1. amorphous SiO2 with 4.1 OH per nm², Ta atom (bonded to 5 F, and to O of the surface) of intact adsorbed TaF5, coverage 0.69 per nm²: HSE06 ΔSCF on r²SCAN+rVV10 geometries (remark: not checked against measurements; one small patch, and a learned potential made the glass; the surface is metastable, as it has a lower form; less sure for a transition metal in a compound) core-level Ta 4f7/2 binding-energy shift (relative to Ta bonded to 5 F in gaseous TaF5) -1.40 eV
2. rutile TiO2, (100) film clamped to the lattice of MoO2, space group C2: PBEsol (remark: not checked against measurements) strain energy relative to the stress-free cell 150.4 meV per formula unit, mean in-plane stress (positive if tensile) -9.3 GPa, strain imposed on the film's plane through the basal lattice constant (positive if tensile) 5.49 %, strain imposed on the film's plane through lattice constant c (positive if tensile) -5.65 %
3. amorphous oxide of Ga and Zn in the atomic ratio 1:2, Zn atom (bonded to 4 O at 1.88 to 2.04 Å), defect-free, quenched sample 1: LAK on r²SCAN geometries (remark: such values missed their lab check; a learned potential made the glass) quadrupole coupling C_Q of ⁶⁷Zn -23.5 MHz
4. zinc-blende GaAs [F-43m], Ga on As's site, charge +1, spin 3/2, about Td symmetry, nucleus: Ga with 4 As at 2.45 to 2.46 Å, 4.72 Å from the atom with the most spin, mean of 12 alike: HSE06 (remark: the ground state is unsure; the isotropic part lacks core polarization) isotropic ⁶⁹Ga hyperfine coupling a -4.11 MHz, axial ⁶⁹Ga hyperfine coupling b (A∥ = a + 2b) -0.17 MHz
5. amorphous In-Zn oxide (In:Zn = 1:5), O atom (of a hydroxyl; neighbours Zn at 1.98 Å (which has 4 O), Zn at 2.00 Å (4 O), Zn at 2.13 Å (4 O); H at 0.968 Å; 0.97 Å from the defect) at interstitial H (charge +1; as a hydroxyl; nearest metals Zn at 2.5 Å, Zn at 2.5 Å, Zn at 2.6 Å, Zn at 2.7 Å and Zn at 2.8 Å): r²SCAN (remark: such values missed their lab check; a learned potential made the glass; includes a lasting rearrangement of the glass) quadrupole coupling C_Q of ¹⁷O -6.87 MHz, field-gradient asymmetry η 0.10
6. gas-phase reaction Ge(OMe)4 + NH3 → Ge(NH2)(OMe)3 + MeOH: ωB97M-V//PBE0-D3(BJ) (remark: not checked against measurements; the barrier from the reactants' complex may be much higher) activation enthalpy at 298 K (one step, from separated reactants) 67.9 kJ/mol, Gibbs energy of activation at 298 K and 1 bar (one step, from separated reactants) 116 kJ/mol, Gibbs energy of activation at 500 K and 1 bar (one step, from separated reactants) 148 kJ/mol, Gibbs energy of activation at 700 K and 1 bar (one step, from separated reactants) 178 kJ/mol
7. metallic rhodium [Fm-3m], open step edge parallel to [11-2] between (111) terraces, unreconstructed, one layer high, from the vicinal (465) surface with terraces 13.3 Å wide: RPBE on rescaled PBEsol geometries (remark: such dipoles came out smaller than the few measured ones) step dipole moment per period (positive if it lowers the work function) 0.346 D
8. adsorbed HCOOH on a molybdenum (110) surface already covered with 1.7 ethylbenzene molecules per square nanometer, 1.75 nm² cell, PhEt: ethylbenzene: rev-vdW-DF2 (remark: the search may have missed a lower arrangement of the layer) net Bader charge on the adsorbate -1.06 e, work function change on adsorption -0.08 eV, highest harmonic wavenumber of the adsorbate 3478 cm-1